HCO adsorbed on the (321) face of molybdenum already covered with 2.4 cyclopentadienyl ligands per square nanometer, slab area 1.67 × 10⁻¹⁴ cm² per cell by rev-vdW-DF2 (remark: the layer rearranges into a lower form than its reference) -> shortest C-Mo distance (adsorbate C, surface Mo) 2.09 angstrom, shortest O-Mo distance (adsorbate O, surface Mo) 2.11 angstrom, C–H bond length in the adsorbate 1.11 angstrom, C–O bond length in the adsorbate 1.42 angstrom